tetragonal Fe2Au (#139), (110) face, slab: large | learned potential, on a structure that it relaxed and DFT didn't | machine-learning force field (MLFF) adsorption energy ΔE_ads of F at a geometry relaxed only with the MLFF: -0.90 eV
monoclinic Co2Ge3 (#15), (11-1) face, slab: large | learned potential, on a structure that it relaxed and DFT didn't | machine-learning force field (MLFF) adsorption energy ΔE_ads of F at a geometry relaxed only with the MLFF: -0.51 eV